Simulation summary

Calculations on trigonal TiPt2S3Se3 (P3m1) (same cell size and shape as HfPt2S3Se3) with r2SCAN+D3(BJ) yield a mean nearest-neighbour (NN) spacing of 2.474 Å and a ⟨d⟩ from the Ti site to its 6 NNs of 2.571 Å.

Calculations on tetragonal Sc3TiIn4 (I4/mmm) (same cell size and shape as LuSc3In4) with r²SCAN yield a mean nearest-neighbour (NN) spacing of 3.149 Å and a ⟨d⟩ from the Ti site to its 12 NNs of 3.190 Å.

Calculations on α-Sn (Fd-3m) (strained +6.75% in shear between [110] and [001]) with r²SCAN yield a mean nearest-neighbour (NN) spacing of 2.815 Å, a min. Sn–1NN distance of 2.815 Å and a longest Sn bond length in the first coordination shell of 2.879 Å.

Calculations on MgCd7SSe7 (P3m1) (-1.5% biaxial strain in the (0001) plane, other dimensions held) with HSE06 yield a mean nearest-neighbour (NN) spacing of 2.597 Å, a min. Se–1NN distance of 2.561 Å and a longest Se bond length in the first coordination shell of 2.645 Å.

With r²SCAN, we obtain for tetragonal ScHfTaO6 (P42nm) (uniaxial strain ∥ [100]: +4.5%, transverse dimensions constant) a mean nearest-neighbour (NN) spacing of 2.033 Å, a min. Sc–1NN distance of 2.136 Å and a longest Sc bond length in the first coordination shell of 2.162 Å.

With r2SCAN+rVV10, we obtain for trigonal PdSe2 (P-3m1) (same cell size and shape as PdTe2) a mean nearest-neighbour (NN) spacing of 2.611 Å and a ⟨d⟩ from the Se site to its 3 NNs of 2.611 Å.

With r²SCAN, we obtain for rhombohedral ZnSiN2 (R-3m) (uniaxial strain ∥ [11-20]: +1%, transverse dimensions constant) a mean nearest-neighbour (NN) spacing of 1.984 Å, a min. Si–1NN distance of 1.911 Å and a longest Si bond length in the first coordination shell of 1.927 Å.

Calculations on CsCl-type MnPd (strained +1.8% in shear between [110] and [001]) with r²SCAN (remark: not the ground state) yield a mean nearest-neighbour (NN) spacing of 2.671 Å, a min. Mn–1NN distance of 2.671 Å and a longest Mn bond length in the first coordination shell of 2.717 Å.

With PBEsol, we obtain for GeSe2 (I-42d) (on the lattice of GeS2) a mean nearest-neighbour (NN) spacing of 2.352 Å and a ⟨d⟩ from the Se site to its 2 NNs of 2.352 Å.

With HSE06, we obtain for tetragonal MgAg2SiSe4 (I-42m) (uniaxial strain ∥ [001]: +3%, transverse dimensions constant) a mean nearest-neighbour (NN) spacing of 2.442 Å, a min. Se–1NN distance of 2.301 Å and a longest Se bond length in the first coordination shell of 2.697 Å.

With r²SCAN, we obtain for tetragonal GeSi3 (P-4m2) (strained +1.5% in shear between [100] and [001]) a mean nearest-neighbour (NN) spacing of 2.363 Å, a min. Ge–1NN distance of 2.386 Å and a longest Ge bond length in the first coordination shell of 2.402 Å.

Calculations on Pd2B (Pnnm) (+2% uniaxial strain along [001], other dimensions held) with r²SCAN yield a mean nearest-neighbour (NN) spacing of 2.127 Å, a min. Pd–1NN distance of 2.127 Å and a longest Pd bond length in the first coordination shell of 2.139 Å.

Calculations on hexagonal KScTe2 (P63/mmc) (same cell size and shape as RbScTe2) with r²SCAN yield a mean nearest-neighbour (NN) spacing of 3.140 Å and a ⟨d⟩ from the K site to its 6 NNs of 3.600 Å.

Calculations on AgH4MoNSe4 (I-4) (on the lattice of AgH4MoNS4) with HSE06+D3 yield a mean nearest-neighbour (NN) spacing of 1.755 Å and a mean first-shell distance ⟨R⟩ for the Se site of 2.318 Å.

Calculations on monoclinic Ca2SnGeSe4 (P2/m) (-2.25% (001) biaxial strain, out-of-plane dimension fixed) with r²SCAN yield a mean nearest-neighbour (NN) spacing of 2.896 Å, a min. Ca–1NN distance of 2.885 Å and a longest Ca bond length in the first coordination shell of 2.957 Å.

Calculations on orthorhombic InAl2NP2 (Imm2) (+3% (001) biaxial strain, out-of-plane dimension fixed) with r²SCAN yield a mean nearest-neighbour (NN) spacing of 2.135 Å, a min. P–1NN distance of 2.399 Å and a longest P bond length in the first coordination shell of 2.578 Å.

With r²SCAN, we obtain for tetragonal In2GaAlAs4 (I-42m) (same cell size and shape as In2GaAlSb4) a mean nearest-neighbour (NN) spacing of 2.714 Å and a ⟨d⟩ from the As site to its 4 NNs of 2.753 Å.

With r²SCAN, we obtain for tetragonal Cu2GaAlSe4 (I-4) (same cell size and shape as Cu2GaAlS4) a mean nearest-neighbour (NN) spacing of 2.282 Å and a ⟨d⟩ from the Se site to its 4 NNs of 2.290 Å.

Calculations on tetragonal Sc3Ru2Cu (P4/mmm) (same cell size and shape as Ti3Ru2Cu) with r²SCAN yield a mean nearest-neighbour (NN) spacing of 2.633 Å and a ⟨d⟩ from the Sc site to its 8 NNs of 2.653 Å.

Calculations on tetragonal Ti2Rh (I4/mmm) (uniaxial strain ∥ [001]: -3%, transverse dimensions constant) with r²SCAN yield a mean nearest-neighbour (NN) spacing of 2.652 Å, a min. Ti–1NN distance of 2.652 Å and a longest Ti bond length in the first coordination shell of 3.213 Å.

With r²SCAN, we obtain for SrBePH (P3m1) (on the lattice of CaBePH) a mean nearest-neighbour (NN) spacing of 1.832 Å and a ⟨d⟩ from the Sr site to its 3 NNs of 2.241 Å.

Calculations on CdI2-type SiS2 (strained +2.4% in shear between [11-20] and [0001]) with r2SCAN+rVV10 yield a mean nearest-neighbour (NN) spacing of 2.302 Å, a min. S–1NN distance of 2.302 Å and a longest S bond length in the first coordination shell of 2.306 Å.

Calculations on monoclinic HfSn2S4Se2 (Cm) (+2.4% (001) biaxial strain, out-of-plane dimension fixed) with r2SCAN+D3(BJ) yield a mean nearest-neighbour (NN) spacing of 2.589 Å, a min. S–1NN distance of 2.531 Å and a longest S bond length in the first coordination shell of 2.729 Å.

Calculations on cubic CaAlNi4 (F-43m) (same cell size and shape as CaMgNi4) with r²SCAN yield a mean nearest-neighbour (NN) spacing of 2.573 Å and a ⟨d⟩ from the Al site to its 16 NNs of 2.906 Å.